Simulation summary

r²SCAN predicts that As6WO12 (space group R-3) has an energy of formation of -1.51 eV/atom. r²SCAN gives Pb2Cd2SnSe5 (space group P-1) (P-1 chemical order, 60% hetero-pairs) (remark: doubtful: it includes the strain energy of another functional's geometry) an energy of formation of -0.59 eV/atom. GGA-PBEsol predicts that In3Te2S2 (space group C2/m) has an energy of formation of -0.39 eV/atom. mBEEF gives Sn5SSe3Te (space group I4mm) (remark: doubtful: it includes the strain energy of another functional's geometry) an energy of formation of -0.28 eV/atom. rev-vdW-DF2 gives MgSnO3 (space group P4mm) an energy of formation of -1.91 eV/atom. PET-MAD-S 1.6 (machine-learned potential) gives ScTa2Al4 (space group I4/mmm) an energy of formation of -0.40 eV/atom. PET-OMat-S (machine-learned potential) predicts that Co3Ni2AgIn2 (space group R3m) has an energy of formation of 0.23 eV/atom. GGA-PBEsol gives In2Ga3As3Sb2 (space group R3m) an energy of formation of -0.15 eV/atom.